Calculated properties

## CuNbO3 in C2/m, (001) surface, ending in half a plane of Cu over O, from the bulk band edges
DFT-r2SCAN results
ionization energy: 5.80 eV

## CrPS4 in C2/m
DFT-HSE06 results
calculated monolayer energy gap: 0.75 eV

## Cu2InAlTe4 in I-4, Sn on In's site
r²SCAN+rVV10 with HSE06 band edges results
zero-phonon line for hole capture in charge state 0: 0.80 eV
lattice relaxation energy for hole capture by the 0 charge state: 0.15 eV
average phonon energy ⟨ħω⟩ for hole trapping at a defect of charge 0: 20 meV
Huang–Rhys factor S (lower bound, hole capture, q = 0): 7.7
ΔE_b (classical, nonradiative hole capture, q = 0): 0.70 eV
vertical emission energy for radiative hole capture by the 0 state: 0.65 eV

## GeO2, V(O)-mediated N(O) diffusion, α-quartz, q = +1
DFT-r2SCAN results
remark: r2SCAN's barrier changed by -0.34 eV from the smaller supercell to the larger, so it may not be converged in the cell's size; In r2SCAN a form with the empty site further from the guest, or the host further rearranged, lies up to 1.4 eV below the lowest compact form; The r2SCAN search in 243 sites also met a path whose top is at only about 2.0 eV; this method missed its lab check
energy barrier for migration in three dimensions: 2.86 eV

## wolframite-type MgWO4, N incorporated on the O sublattice, Wyckoff position 4g (0.28, 0.39, 0.06)
DFT-HSE06 results
remark: further charges may be stable
(+3/+1) transition level above the valence band: 1.56 eV
(+3/+1) transition level below the conduction band: 3.29 eV
(+1/0) donor level above the valence band: 1.76 eV
(+1/0) donor level below the conduction band: 3.09 eV
(0/-1) acceptor level above the valence band: 2.16 eV
(0/-1) acceptor level below the conduction band: 2.69 eV

## CdS in P6_3mc, F incorporated on the S sublattice, on the 2b lattice site, (x, y, z) = (1/3, 2/3, 0.44)
DFT-HSE06 results
(+1/0) donor level above the valence band: 2.16 eV
(+1/0) donor level below the conduction band: 0.03 eV

## Nb3PoI7 in P3m1
r²SCAN+rVV10 results
formation energy per atom: -0.62 eV per atom

## V5CrSi2 in P-4m2, (110) face, top layer 2 Si, then 2 V
DFT-r2SCAN results
electron work function: 4.85 eV

## Cu2O, H(i) migration, cuprite, q = +1
DFT-HSE06 results
remark: this method missed its lab check
energy barrier for migration in three dimensions: 0.19 eV

## MgTiCo4 in F-43m, (100) face, top layer half a plane of Mg, then 2 Co
DFT-r2SCAN results
m_loc of the uppermost Co sites: 1.82 μ_B
m_loc of the uppermost Ti sites: 1.03 μ_B

## Hf3SiO8 in I-42m, (001) surface, ending in 2 O over HfSi, from the bulk band edges
DFT-HSE06 results
electron affinity: 2.46 eV

## Cu0.533Ag1.467ZnSnS4 in I-42m, statistically disordered mixed crystal
DFT-HSE06 results
calculated bandgap: 1.19 eV

## BaZnMo2O8 in P-3m1, (10-12) face, top layer half a plane of O, then half a plane of O and MoO2
DFT-r2SCAN results
Δz of surface O (positive away from the slab center): -0.34 Å

## Mn3(BO3)2 in Pnnm, (010) face, top layer O, then B, 2 O and 3 Mn, from the bulk band edges
DFT-HSE06 results
electron affinity: 2.87 eV

## SrSi7N10 in Pc, Sr vacancy
r²SCAN with HSE06 band edges results
ZPL position for electron capture by a center of charge -1: 3.60 eV
d_FC (electron capture, initial charge state -1): 0.88 eV
average phonon energy for electron capture in charge state -1: 92 meV
classical nonradiative multiphonon (NMP) barrier for electron capture in charge state -1: 2.10 eV
peak emission energy E_em for electron capture at charge -1 (if radiative): 2.72 eV
photoluminescence linewidth at 300 K for recombination of a conduction-band electron with the defect in charge state -1: 0.69 eV

## stannite-type Cu2ZnGeS4, interstitial H atom
r²SCAN with HSE06 band edges results
(+1/-1) transition level above the valence band: 1.08 eV
(+1/-1) transition level below the conduction band: 0.56 eV